Computed values

Crystal, Symmetry, Functional, Formation energy referenced to the Amm2 phases of Ga3AlSb4 and Ga3AlAs4 [meV per atom]
orthorhombic AlAs3Ga3Sb, "Amm2, #38", GGA-PBEsol, 34.96